LaFeSnO5 (P-1, #2) by r²SCAN+U+rVV10 → volume 13.6 Å³/atom
CaNiIn2O5 (C2/m, #12) by r²SCAN+U → volume 11.9 Å³/atom
GeV2O5 (C2/c, #15) by r2SCAN meta-GGA → volume 10.1 Å³/atom
Sr2YAlO5 (P21/c, #14) by r2SCAN meta-GGA → volume 14.7 Å³/atom